{"compound": "product surface of O-H* + WF6 → O-WF5* + HF on methylated amorphous SiO2 (a model for SiOCH with 2.8 Si-CH3 and 1.4 OH per square nanometer)", "system": "H2 adsorbed, 1.45 nm² cell", "method": "transition-state theory on ωB97M-V//r2SCAN+rVV10", "remark": "not checked against measurements; one patch of a glass that a learned potential made; the slab may have a lower form", "Arrhenius activation energy of molecular desorption (250 °C) [eV]": 0.01, "log10 of the rate constant of molecular desorption in s⁻¹ (150 °C)": 12.3, "log10 of the rate constant of molecular desorption in s⁻¹ (250 °C)": 12.3, "log10 of the rate constant of molecular desorption in s⁻¹ (350 °C)": 12.3, "log10 of the rate constant of molecular desorption in s⁻¹ (450 °C)": 12.3}